Simulation summary

compound, symmetry, method, bulk elastic modulus [GPa]
As1 Ca2 O6 Sc1, Fm-3m, SevenNet-0 (machine-learned potential), 177
C15 HfNi2, -, PBEsol, 197
Bi2 Co1 O6, P-31m, SevenNet-l3i5 (machine-learned potential), 89
Cl1 In1 S1, R3m, HSE06+D3, 22
Ag5 Zn3, Amm2, PET-OMat-S (machine-learned potential), 86
ordered Mg0.125Hg0.875S0.5Se0.5, P3m1, PET-OMat-S (machine-learned potential), 44
Al1 Ni2 Ta1, P4/mmm, r2SCAN, 201
P3 Rb1 Zn4, R-3m, MACE-MPA-0 (machine-learned potential), 45